DFT results

Compound, Case, Method, Remark, Apparent activation energy relative to the gas-phase reactant [eV]
"loss of one I atom from adsorbed CH3CH2I to the Mo(110) surface, leaving C2H5* and I*, at a (CH3)3CN precoverage of 2.9 per nm²", 1.75 nm² cell, r²SCAN+rVV10//rev-vdW-DF2, the same calculation in rev-vdW-DF2 missed its lab check on clean surfaces' barriers; any barrier to entering the layer is left out, -0.86